{"formula": "KNaCaSn", "sg": "F-43m", "case": "119Sn Mössbauer spectrum", "xc": "r²SCAN", "Sn Mössbauer shift δ (w.r.t. CaSnO₃ or SnO₂) [mm/s]": 1.76, "electric quadrupole splitting at the tin nucleus [mm/s]": 0.00}
{"formula": "Hf₄Co₂In₄Sn", "sg": "P2/m, No. 10", "case": "119Sn nuclear gamma resonance (NGR) spectrum", "xc": "r²SCAN", "Sn Mössbauer shift δ (w.r.t. CaSnO₃ or SnO₂) [mm/s]": 1.91, "electric quadrupole splitting at the tin nucleus [mm/s]": 1.67, "EFG tensor eigenvalue Vzz for Sn [×10²¹ V/m²]": -18.7, "EFG asymmetry parameter η at the Sn site": 0.69}
{"formula": "NiPtCuSn", "sg": "F4̄3m, No. 216", "case": "119Sn nuclear gamma resonance (NGR) spectrum", "xc": "r²SCAN", "Sn Mössbauer shift δ (w.r.t. CaSnO₃ or SnO₂) [mm/s]": 1.21, "electric quadrupole splitting at the tin nucleus [mm/s]": 0.00}
{"formula": "MgAg₇Ga₂Sn₂", "sg": "Cmmm, No. 65", "case": "119Sn nuclear gamma resonance (NGR) spectrum", "xc": "r²SCAN", "Sn Mössbauer shift δ (w.r.t. CaSnO₃ or SnO₂) [mm/s]": 2.24, "electric quadrupole splitting at the tin nucleus [mm/s]": 0.31, "EFG tensor eigenvalue Vzz for Sn [×10²¹ V/m²]": -3.65, "EFG asymmetry parameter η at the Sn site": 0.28}
{"formula": "La₃Sn", "sg": "I4/mmm, No. 139", "case": "119Sn nuclear gamma resonance (NGR) spectrum", "xc": "r²SCAN", "Sn Mössbauer shift δ (w.r.t. CaSnO₃ or SnO₂) [mm/s]": 1.81, "electric quadrupole splitting at the tin nucleus [mm/s]": -0.58, "EFG tensor eigenvalue Vzz for Sn [×10²¹ V/m²]": 7.03, "EFG asymmetry parameter η at the Sn site": 0.00}
{"formula": "Fe₃InSnS₂", "sg": "R3̄m, No. 166", "case": "119Sn nuclear gamma resonance (NGR) spectrum", "xc": "r²SCAN", "Sn Mössbauer shift δ (w.r.t. CaSnO₃ or SnO₂) [mm/s]": 2.36, "electric quadrupole splitting at the tin nucleus [mm/s]": -3.51, "EFG tensor eigenvalue Vzz for Sn [×10²¹ V/m²]": 42.4, "EFG asymmetry parameter η at the Sn site": 0.00}
{"formula": "Cs2PbSnI6", "sg": "P4/mmm", "case": "119Sn Mössbauer spectrum", "xc": "r2SCAN+rVV10", "Sn Mössbauer shift δ (w.r.t. CaSnO₃ or SnO₂) [mm/s]": 3.82, "electric quadrupole splitting at the tin nucleus [mm/s]": 0.04, "EFG tensor eigenvalue Vzz for Sn [×10²¹ V/m²]": -0.54, "EFG asymmetry parameter η at the Sn site": 0.00}
{"formula": "Ti₆MnSn₂", "sg": "P6̄2m, No. 189", "case": "119Sn nuclear gamma resonance (NGR) spectrum", "xc": "r²SCAN", "Sn Mössbauer shift δ (w.r.t. CaSnO₃ or SnO₂) [mm/s]": 1.73, "electric quadrupole splitting at the tin nucleus [mm/s]": -1.58, "EFG tensor eigenvalue Vzz for Sn [×10²¹ V/m²]": 19.1, "EFG asymmetry parameter η at the Sn site": 0.02}
{"formula": "Au₈ZnSn₂", "sg": "C2/m, No. 12", "case": "119Sn nuclear gamma resonance (NGR) spectrum", "xc": "r²SCAN", "Sn Mössbauer shift δ (w.r.t. CaSnO₃ or SnO₂) [mm/s]": 2.43, "electric quadrupole splitting at the tin nucleus [mm/s]": -0.43, "EFG tensor eigenvalue Vzz for Sn [×10²¹ V/m²]": 4.67, "EFG asymmetry parameter η at the Sn site": 0.87}
{"formula": "Pd3Sn2As", "sg": "Cmc21", "case": "119Sn Mössbauer spectrum", "xc": "r²SCAN", "Sn Mössbauer shift δ (w.r.t. CaSnO₃ or SnO₂) [mm/s]": 2.16, "electric quadrupole splitting at the tin nucleus [mm/s]": 1.59, "EFG tensor eigenvalue Vzz for Sn [×10²¹ V/m²]": -16.8, "EFG asymmetry parameter η at the Sn site": 0.96}
{"formula": "Sr2Au7Sn", "sg": "P-4m2", "case": "119Sn Mössbauer spectrum", "xc": "r²SCAN", "Sn Mössbauer shift δ (w.r.t. CaSnO₃ or SnO₂) [mm/s]": 2.14, "electric quadrupole splitting at the tin nucleus [mm/s]": 1.09, "EFG tensor eigenvalue Vzz for Sn [×10²¹ V/m²]": -13.2, "EFG asymmetry parameter η at the Sn site": 0.00}
{"formula": "HoPd₂Sn", "sg": "Fm3̄m, No. 225", "case": "119Sn nuclear gamma resonance (NGR) spectrum", "xc": "r²SCAN", "Sn Mössbauer shift δ (w.r.t. CaSnO₃ or SnO₂) [mm/s]": 1.55, "electric quadrupole splitting at the tin nucleus [mm/s]": 0.00}
{"formula": "ScCoPtSn", "sg": "F-43m", "case": "119Sn Mössbauer spectrum", "xc": "r²SCAN", "Sn Mössbauer shift δ (w.r.t. CaSnO₃ or SnO₂) [mm/s]": 1.26, "electric quadrupole splitting at the tin nucleus [mm/s]": 0.00}
{"formula": "NaSnF₅", "sg": "C2/c, No. 15", "case": "119Sn nuclear gamma resonance (NGR) spectrum", "xc": "r²SCAN", "Sn Mössbauer shift δ (w.r.t. CaSnO₃ or SnO₂) [mm/s]": -0.24, "electric quadrupole splitting at the tin nucleus [mm/s]": -1.72, "EFG tensor eigenvalue Vzz for Sn [×10²¹ V/m²]": 20.6, "EFG asymmetry parameter η at the Sn site": 0.14}
{"formula": "HfRuSn", "sg": "Pnma, No. 62", "case": "119Sn nuclear gamma resonance (NGR) spectrum", "xc": "r²SCAN", "Sn Mössbauer shift δ (w.r.t. CaSnO₃ or SnO₂) [mm/s]": 1.49, "electric quadrupole splitting at the tin nucleus [mm/s]": -0.92, "EFG tensor eigenvalue Vzz for Sn [×10²¹ V/m²]": 11.1, "EFG asymmetry parameter η at the Sn site": 0.18}
{"formula": "ZrSnF₆", "sg": "Cmme, No. 67", "case": "119Sn nuclear gamma resonance (NGR) spectrum", "xc": "r2SCAN+rVV10", "Sn Mössbauer shift δ (w.r.t. CaSnO₃ or SnO₂) [mm/s]": 4.28, "electric quadrupole splitting at the tin nucleus [mm/s]": 0.60, "EFG tensor eigenvalue Vzz for Sn [×10²¹ V/m²]": -6.97, "EFG asymmetry parameter η at the Sn site": 0.44}
{"formula": "LaRh₂SnAs", "sg": "P4/nmm, No. 129", "case": "119Sn nuclear gamma resonance (NGR) spectrum", "xc": "r²SCAN", "Sn Mössbauer shift δ (w.r.t. CaSnO₃ or SnO₂) [mm/s]": 1.69, "electric quadrupole splitting at the tin nucleus [mm/s]": 0.31, "EFG tensor eigenvalue Vzz for Sn [×10²¹ V/m²]": -3.69, "EFG asymmetry parameter η at the Sn site": 0.00}
{"formula": "Sc3Co8Sn", "sg": "P3m1", "case": "119Sn Mössbauer spectrum", "xc": "r²SCAN", "Sn Mössbauer shift δ (w.r.t. CaSnO₃ or SnO₂) [mm/s]": 1.39, "electric quadrupole splitting at the tin nucleus [mm/s]": -0.07, "EFG tensor eigenvalue Vzz for Sn [×10²¹ V/m²]": 0.77, "EFG asymmetry parameter η at the Sn site": 0.66}
{"formula": "K3Ag2SnCl9", "sg": "P-3m1", "case": "119Sn Mössbauer spectrum", "xc": "r2SCAN+rVV10", "Sn Mössbauer shift δ (w.r.t. CaSnO₃ or SnO₂) [mm/s]": 1.12, "electric quadrupole splitting at the tin nucleus [mm/s]": 0.01, "EFG tensor eigenvalue Vzz for Sn [×10²¹ V/m²]": -0.158, "EFG asymmetry parameter η at the Sn site": 0.00}
{"formula": "Rb₂Sn₂Ge₂O₇", "sg": "P3̄m1, No. 164", "case": "119Sn nuclear gamma resonance (NGR) spectrum", "xc": "r²SCAN", "Sn Mössbauer shift δ (w.r.t. CaSnO₃ or SnO₂) [mm/s]": 2.54, "electric quadrupole splitting at the tin nucleus [mm/s]": 2.03, "EFG tensor eigenvalue Vzz for Sn [×10²¹ V/m²]": -24.5, "EFG asymmetry parameter η at the Sn site": 0.00}
{"formula": "GdCuSnTe₃", "sg": "Cmcm, No. 63", "case": "119Sn nuclear gamma resonance (NGR) spectrum", "xc": "r2SCAN+rVV10", "Sn Mössbauer shift δ (w.r.t. CaSnO₃ or SnO₂) [mm/s]": 3.73, "electric quadrupole splitting at the tin nucleus [mm/s]": 0.42, "EFG tensor eigenvalue Vzz for Sn [×10²¹ V/m²]": -4.80, "EFG asymmetry parameter η at the Sn site": 0.55}
{"formula": "TlCuSnTe₃", "sg": "P2₁/m, No. 11", "case": "119Sn nuclear gamma resonance (NGR) spectrum", "xc": "r2SCAN+rVV10", "Sn Mössbauer shift δ (w.r.t. CaSnO₃ or SnO₂) [mm/s]": 2.17, "electric quadrupole splitting at the tin nucleus [mm/s]": 0.23, "EFG tensor eigenvalue Vzz for Sn [×10²¹ V/m²]": -2.69, "EFG asymmetry parameter η at the Sn site": 0.30}
{"formula": "Ca₂Sc₂Sn₂O", "sg": "I4/mmm, No. 139", "case": "119Sn nuclear gamma resonance (NGR) spectrum", "xc": "r²SCAN", "Sn Mössbauer shift δ (w.r.t. CaSnO₃ or SnO₂) [mm/s]": 1.79, "electric quadrupole splitting at the tin nucleus [mm/s]": 0.13, "EFG tensor eigenvalue Vzz for Sn [×10²¹ V/m²]": -1.61, "EFG asymmetry parameter η at the Sn site": 0.00}
{"formula": "Mg₂Ir₅SnSi₂", "sg": "P4/mbm, No. 127", "case": "119Sn nuclear gamma resonance (NGR) spectrum", "xc": "r²SCAN", "Sn Mössbauer shift δ (w.r.t. CaSnO₃ or SnO₂) [mm/s]": 1.28, "electric quadrupole splitting at the tin nucleus [mm/s]": -0.32, "EFG tensor eigenvalue Vzz for Sn [×10²¹ V/m²]": 3.89, "EFG asymmetry parameter η at the Sn site": 0.00}
{"formula": "LiPaSnSe₄", "sg": "Imma, No. 74", "case": "119Sn nuclear gamma resonance (NGR) spectrum", "xc": "r2SCAN+rVV10", "Sn Mössbauer shift δ (w.r.t. CaSnO₃ or SnO₂) [mm/s]": 3.77, "electric quadrupole splitting at the tin nucleus [mm/s]": -0.25, "EFG tensor eigenvalue Vzz for Sn [×10²¹ V/m²]": 2.94, "EFG asymmetry parameter η at the Sn site": 0.16}
{"formula": "Ba₆Au₅Sn", "sg": "Immm, No. 71", "case": "119Sn nuclear gamma resonance (NGR) spectrum", "xc": "r²SCAN", "Sn Mössbauer shift δ (w.r.t. CaSnO₃ or SnO₂) [mm/s]": 2.13, "electric quadrupole splitting at the tin nucleus [mm/s]": -0.63, "EFG tensor eigenvalue Vzz for Sn [×10²¹ V/m²]": 6.72, "EFG asymmetry parameter η at the Sn site": 0.90}
{"formula": "La₂Ni₃SnGe₄", "sg": "P4̄m2, No. 115", "case": "119Sn nuclear gamma resonance (NGR) spectrum", "xc": "r²SCAN", "Sn Mössbauer shift δ (w.r.t. CaSnO₃ or SnO₂) [mm/s]": 1.71, "electric quadrupole splitting at the tin nucleus [mm/s]": 0.68, "EFG tensor eigenvalue Vzz for Sn [×10²¹ V/m²]": -8.17, "EFG asymmetry parameter η at the Sn site": 0.00}
{"formula": "Ag₁₄Sn₂Te₉", "sg": "P1̄, No. 2", "case": "119Sn nuclear gamma resonance (NGR) spectrum", "xc": "r2SCAN+rVV10", "Sn Mössbauer shift δ (w.r.t. CaSnO₃ or SnO₂) [mm/s]": 3.42, "electric quadrupole splitting at the tin nucleus [mm/s]": 0.39, "EFG tensor eigenvalue Vzz for Sn [×10²¹ V/m²]": -4.46, "EFG asymmetry parameter η at the Sn site": 0.60}
{"formula": "Mg₂Ag₆Sn", "sg": "C2/m, No. 12", "case": "119Sn nuclear gamma resonance (NGR) spectrum", "xc": "r²SCAN", "Sn Mössbauer shift δ (w.r.t. CaSnO₃ or SnO₂) [mm/s]": 1.99, "electric quadrupole splitting at the tin nucleus [mm/s]": -0.59, "EFG tensor eigenvalue Vzz for Sn [×10²¹ V/m²]": 6.86, "EFG asymmetry parameter η at the Sn site": 0.44}
{"formula": "Na₂MnSnCl₆", "sg": "R3, No. 146", "case": "119Sn nuclear gamma resonance (NGR) spectrum", "xc": "r2SCAN+rVV10", "Sn Mössbauer shift δ (w.r.t. CaSnO₃ or SnO₂) [mm/s]": 4.36, "electric quadrupole splitting at the tin nucleus [mm/s]": -0.08, "EFG tensor eigenvalue Vzz for Sn [×10²¹ V/m²]": 0.92, "EFG asymmetry parameter η at the Sn site": 0.09}
{"formula": "Au5Sn", "sg": "R32", "case": "119Sn Mössbauer spectrum", "xc": "r²SCAN", "Sn Mössbauer shift δ (w.r.t. CaSnO₃ or SnO₂) [mm/s]": 2.27, "electric quadrupole splitting at the tin nucleus [mm/s]": 0.09, "EFG tensor eigenvalue Vzz for Sn [×10²¹ V/m²]": -1.12, "EFG asymmetry parameter η at the Sn site": 0.00}
{"formula": "Sc₃NiRh₂Sn₃", "sg": "P6̄2m, No. 189", "case": "119Sn nuclear gamma resonance (NGR) spectrum", "xc": "r²SCAN", "Sn Mössbauer shift δ (w.r.t. CaSnO₃ or SnO₂) [mm/s]": 1.66, "electric quadrupole splitting at the tin nucleus [mm/s]": -1.20, "EFG tensor eigenvalue Vzz for Sn [×10²¹ V/m²]": 13.1, "EFG asymmetry parameter η at the Sn site": 0.85}